DFT results

monoclinic Sc$_{4}$PAsBi$_{2}$ [#10], Bi$_\text{P}^{×}$, 32-atom cell / vdW-DF3-opt1 / density of states within about 0.4 eV of the Fermi energy 0.318 states/eV per atom
rhombohedral K$_{2}$SrSnBr$_{6}$ [#146], Ga$_\text{Sn}$, 1 in 4 / PBEsol (remark: doubtful: the moment doesn't fit the electron count, so bands are partly filled on this k-mesh) / total spin magnetic moment of the cell 0.750 Bohr magnetons / largest on-site spin moment 0.263 Bohr magnetons